Computed values

| Compound | Space group | System | Method | H–Al bond length at the defect (64-site supercell, single k-point) [angstrom] |
|---|---|---|---|---|
| zinc-blende AlAs | F-43m | vacancy of As next to interstitial H, charge +2, C3v symmetry | RPBE at r²SCAN's lattice | 1.678 |